DFT results

formula; space group; functional; remark; mixing energy relative to PbMgSe₂ and SnMgSe₂ in the R-3m structure [meV atom⁻¹]
SnPb₂Mg₃Se₆; #12; PBE0; doubtful: it includes the strain energy of another functional's geometry; 0.543